How well do first-principles methods describe ullmannite-type IrSbSe (P213)?

Lattice constant a. Experiment gives 6.184 Å (pyrite type, 298 K, ordered). Calculations give 6.23 Å with r2SCAN and 6.189 Å with HSE06.

Density. Measurements give 11.04 g/cm³ (pyrite type, 298 K, ordered, X-ray density). Calculations give 11.01 g/cm³ with HSE06, 11 g/cm³ with SCAN, 10.61 g/cm³ with PBE, 10.91 g/cm³ with r²SCAN+D4, 10.92 g/cm³ with r²SCAN+rVV10 and 10.8 g/cm³ with r2SCAN.